crystal & space group & system & method & remark & ¹⁷⁷Hf Fermi contact hyperfine interaction [MHz] & ¹⁷⁷Hf dipolar HFC A$_{dip}$ (A∥ = A$_{iso}$ + 2A_dip) [MHz] \\
\hline
monoclinic HfO$_{2}$ & P2$_{1}$/c & In-for-Hf substitution neighboring an O vacancy, charge -2, spin 1/2, on the O site with 3 Hf at a mean 2.08 Å, about C1 symmetry, nucleus: Hf with 7 O at 2.04 to 2.26 Å, 5.8 Å from the atom with the most spin & HSE06 & hardly checked against measurements for such a metal; the orbital term is left out, and may be large; the isotropic part lacks core polarization & 9.72 & -0.34 \\